compound	space group	system	theory	remark	result
tetragonal Cr₅Ir	P4/mmm	biaxial ε∥ = +3%, (001) plane	PBEsol+DMFT	-	largest lasting moment of a d shell in the paramagnet 0.524 μB; largest instantaneous moment of a d shell 2.068 μB; mass enhancement of the quasiparticles 1.373
ScBiO4	Cmmm	-	WC	-	median energy of the optical transitions 6.045 eV
orthorhombic CsMg₃CdAs₃	Pmm2	-	EV93	-	mean electronic relative permittivity 7.504; long-wavelength refractive index (mean over directions) 2.739
hexagonal PtSi	P6₃/mmc	in the PtGe lattice	LAK	-	density of states within about 0.2 eV of the Fermi level 0.363 states/eV per atom; mean Fermi velocity 8.974 10⁵ m/s
tetragonal CsHBr₂	I4/mcm	-	DFT-HSE06	-	calculated band gap 5.66 eV
tetragonal Ba₂Mg₄GaSn₃	P4̄m2	-	DFT-r2SCAN	-	density of states within about 0.2 eV of the Fermi level 0.358 states/eV per atom
SrAl2HfO6	R32	-	mBJ	doubtful	hole mass (harmonic mean over directions) 1.820 m_e
triclinic C₂₃H₂₅NO₄	P1̄	pressurized to 2 GPa	r²SCAN+D3(BJ)	-	lowest optical phonon at the zone centre (negative if imaginary) 47.15 cm⁻¹
FeCo3Ni12	P4/mmm	-	EAM (force field)	-	volume 11.0 Å³/atom
C10H24N2NiO6	C2	at 3 GPa	vdW-DF-cx	-	net moment 0.05 μB/atom
rhombohedral CaOsF₆	R3̄m	-	SCAN+rVV10	-	net moment 0.25 μB/atom
tetragonal Ti₂Zr₂O	P4/mmm	biaxial ε∥ = +0.8%, (110) plane	MACE-MPA-0 (machine-learned potential)	-	volume 16.9 Å³/atom